Computed values

[r2SCAN] GdOS (space group Cmce): electron effective mass along c = 0.44 m_e, b-axis electron effective mass = 0.45 m_e, effective electron mass in the a direction = 13 m_e
[r2SCAN+rVV10] C₉H₇N₃OS (space group #2): m_e* at 2° from b = 3.9 m_e, electron m* at 25° relative to [101̄] = 11 m_e, electron m* at 15° relative to [11̄1] = 32 m_e
[r2SCAN+rVV10] Rb3Y3HfS8 (space group R-3m): conduction-band effective mass parallel to the ab plane = 0.52 m_e, electron effective mass along c = 1.3 m_e
[r2SCAN] AuGdO₃ (space group #57): electron effective mass along c = 1.2 m_e, b-axis electron effective mass = 6.5 m_e, effective electron mass in the a direction = 8.9 m_e
[r2SCAN] Bi₁₃La₃O₄₈Ti₁₂ (space group #1): effective mass m_n* for electrons 2° away from the a axis = 0.68 m_e, electron effective mass m* along a direction tilted 2° from the reciprocal axis b* = 0.76 m_e
[r2SCAN+rVV10] I₆Li₂U (space group #162): conduction-band effective mass parallel to the ab plane = 11 m_e, electron effective mass along c = 29 m_e
[r2SCAN] InO₄RbSi (space group #159): conduction-band effective mass parallel to the ab plane = 0.47 m_e, electron effective mass along c = 0.54 m_e
[r2SCAN+rVV10] C₁₉H₁₃BrO (space group #2): electron m* at 8° relative to [11̄0] = 8.4 m_e, electron m* at 21° relative to [110] = 16 m_e
[r2SCAN+rVV10] C₁₃H₁₁NOS (space group #4): b-axis electron effective mass = 2.2 m_e, effective electron mass in the a direction = 3.9 m_e, effective mass of electrons along the ab-plane normal = 28 m_e
[r2SCAN] Al2CrS4 (space group I-4): conduction-band effective mass parallel to the ab plane = 6.6 m_e, electron effective mass along c = 2.8 m_e
[r2SCAN+rVV10] FrCuCm₂S₄ (space group #63): effective electron mass in the a direction = 0.37 m_e, b-axis electron effective mass = 1.2 m_e, electron effective mass along c = 2.1 m_e
[r2SCAN] CsF₄Hg (space group #15): b-axis electron effective mass = 30 m_e
[r2SCAN+rVV10] C₁₆H₂₀F₁₂O₄ (space group #2): electron m* at 7° relative to [011] = 1.1 m_e, effective mass m_n* for electrons 7° away from the a axis = 2.4 m_e, electron m* at 6° relative to [011̄] = 15 m_e
[r2SCAN+rVV10] CsInI4 (space group P21/c): electron effective mass at 5° from the normal to the ab plane = 0.46 m_e, effective mass m_n* for electrons 5° away from the a axis = 1.2 m_e, b-axis electron effective mass = 1.8 m_e
[r2SCAN] NaO₄SrV (space group #14): effective electron mass in the a direction = 7.6 m_e, b-axis electron effective mass = 22 m_e, effective mass of electrons along the ab-plane normal = 30 m_e
[r2SCAN+rVV10] CsS₄SiSm (space group #19): b-axis electron effective mass = 0.86 m_e, effective electron mass in the a direction = 1.6 m_e
[r2SCAN] PrSiP3 (space group Pna21): effective electron mass in the a direction = 0.30 m_e, electron effective mass along c = 0.73 m_e, b-axis electron effective mass = 6.0 m_e
[r2SCAN] CdCrPuO6 (space group P-31c): conduction-band effective mass parallel to the ab plane = 9.5 m_e, electron effective mass along c = 9.6 m_e
[r2SCAN+rVV10] Ba2BN2Br (space group R-3m): conduction-band effective mass parallel to the ab plane = 0.41 m_e, electron effective mass along c = 0.43 m_e
[r2SCAN] F₆PbTi (space group #166): conduction-band effective mass parallel to the ab plane = 8.6 m_e, electron effective mass along c = 12 m_e
[r2SCAN+rVV10] PtBr (space group R-3m): conduction-band effective mass parallel to the ab plane = 0.61 m_e, electron effective mass along c = 0.74 m_e
[r2SCAN] CrPm₆S₁₄Si₂ (space group #1): electron effective mass m* along a direction tilted 2° from the reciprocal axis a* = 0.65 m_e, electron effective mass at 3° from the normal to the ab plane = 1.4 m_e, b-axis electron effective mass = 2.5 m_e
[r2SCAN+rVV10] C14H14N4O6 (space group P-1): electron m* at 20° relative to [110] = 2.4 m_e, electron m* at 18° relative to [11̄0] = 3.7 m_e, electron effective mass at 2° from the normal to the ab plane = 27 m_e
[r2SCAN+rVV10] RbPdVS4 (space group I4/mcm): conduction-band effective mass parallel to the ab plane = 1.6 m_e, electron effective mass along c = 0.71 m_e